Simulation summary

rev-vdW-DF2 gives NbF5* on NbSi2(10-12) (Si-terminated) with 13.7 F per nm² pre-adsorbed (A = 1.53 nm²) (remark: the surface itself rearranges; an adsorbed state may be short-lived; it may split as it lands; may include a further rebuilding of the surface) a longest Nb–F bond in the adsorbed species of 1.91 Å.